Task: estimate the r2SCAN+U result for K2Mn3F12 [No. 12] (remark: the magnetic order is undecided).
Answer: largest local moment 3.22 Bohr magnetons, spontaneous magnetization 0.45 T and energy change from FM to the most stable non-FM ordering 0.0 meV per magnetic atom

Measurements on Ca3B2N4 (phase not stated) find a formation enthalpy of -1062.1 kJ/mol (298 K, oxide melt solution calorimetry).
Task: estimate the r2SCANh result for Ca3B2N4 [No. 71].
Answer: E_f -1.26 eV atom⁻¹

Task: estimate the r2SCAN+D4 result for N2S7O5 [No. 1].
Answer: decomposition energy ΔEd (compound minus competing phases) 299 meV per atom

Measurements on CuO (monoclinic, C2/c) find a formation enthalpy of -157.3 kJ/mol.
Q: What does DFT (r2SCAN) give for CuO [I41/acd]?
A: The E_f is -0.70 eV atom⁻¹.

Task: estimate the r2SCAN+rVV10 result for Rb9Cr2P4H5 [No. 12].
Answer: density ρ 3.00 g/cm3, decomposition energy ΔEd (compound minus competing phases) 31 meV per atom and cohesive energy Ec 2.41 eV atom⁻¹

Task: estimate the DFT (r2SCAN) result for YbPdIn2 [Cmcm].
Answer: computed bandgap 0.00 eV

Task: estimate the DFT (r2SCAN) result for KRuAs [No. 129].
Answer: E_f -0.47 eV atom⁻¹

Task: estimate the DFT (r2SCAN) result for La2NiCoO6 [No. 14].
Answer: largest local moment 0.92 Bohr magnetons, spontaneous magnetization 0.10 T and Fermi-level spin polarization magnitude 76 %